When LuTi2Ga4 in I4/mmm is calculated with DFT (LDA), the density of states within about 0.4 eV of the Fermi energy is 0.805 states/eV per atom.
We ran LDA (VWN) on Mg2Pd2Al in C2/m and found that its density of states within about 0.4 eV of the Fermi energy is 0.360 states/eV per atom.
When Al5Ga in C2 is calculated with DFT-PBEsol, the density of states within about 0.4 eV of the Fermi energy is 0.237 states/eV per atom and the Γ-point frequency of the computational cell's topmost phonon branch is 416.6 1/cm.
We ran DFT-PBEsol on YHfB4 in P6/mmm (2 + 2 superlattice) and found that its density of states within about 0.4 eV of the Fermi energy is 0.232 states/eV per atom.
Experiment gives Fe (fcc, Fm-3m) an ordered moment of 0.7 μB (for Fe, metastable fcc phase). We ran MS-B86bl on A15 Fe in Pm-3n and found that its density of states within about 0.4 eV of the Fermi energy is 0.866 states/eV per atom, its near-E_F spin polarization is -32.49 % and its maximum local spin moment is 2.607 Bohr magnetons.
We ran MS-B86bl on NiAu3Al8 in Pm-3m (remark: doubtful) and found that its density of states within about 0.4 eV of the Fermi energy is 0.302 states/eV per atom.
We ran DFT-PBEsol on Mn9Co2Pt in P-3m1 and found that its density of states within about 0.4 eV of the Fermi energy is 1.361 states/eV per atom, its modulus of rigidity (Hill average) is 155.0 GPa, its VRH-averaged elastic modulus E is 396.7 GPa, its Γ-point frequency of the computational cell's topmost phonon branch is 314.2 1/cm, its Poisson's ratio from the Hill-averaged bulk and shear moduli is 0.280 and its longitudinal sound velocity v_l (polycrystalline) is 6.962 km/s.
We ran hybrid DFT (HSE06) on Y4MnFeZn2C2 in I4/mmm and found that its density of states within about 0.4 eV of the Fermi energy is 0.437 states/eV per atom, its near-E_F spin polarization is 25.29 % and its maximum local spin moment is 3.688 Bohr magnetons.